First-principles data

freestanding (101)-oriented HfO2 thin film 8 cation layers thick, cut from the ferroelectric orthorhombic Pca2_1 phase, polar along c, each face carrying 5 H2O per 36 Å² surface cell; r2SCAN+rVV10 (remark: not checked against measurements; it may have no barrier to the lower form; only metastable); mean metal–ligand bond distance ⟨d⟩ in metal layer 7 numbered from the positive polar face 2.127 Å; mean metal–ligand bond distance ⟨d⟩ in metal layer 8 numbered from the positive polar face 2.123 Å
free-standing (011) slab of monoclinic (P21/c) Hf0.5Zr0.5O2 with 8 cation layers, alternating planes of hafnium and zirconium, uptake of 4 H2O per 38 Å² cell on each face; r2SCAN+rVV10 (remark: not checked against measurements; some molecules are loosely bound and turn easily; sensitive to the arrangement of H); average bond length in cation layer 7 from the surface with the higher vacuum level 2.130 Å; average bond length in cation layer 8 from the surface with the higher vacuum level 2.135 Å
freestanding (101)-oriented ZrO2 thin film 8 cation layers thick, cut from the ferroelectric orthorhombic Pca2_1 phase, polar axis c, with 1 × (3 O replaced by 2 N) on each face per 37 Å² cell, faces named by its polarization as cut; r2SCAN+rVV10 (remark: not checked against measurements; the film left that phase as it relaxed, and what it became depends on the search); mean metal–ligand bond distance ⟨d⟩ in metal layer 7 numbered from the positive polar face 2.160 Å; mean metal–ligand bond distance ⟨d⟩ in metal layer 8 numbered from the positive polar face 2.072 Å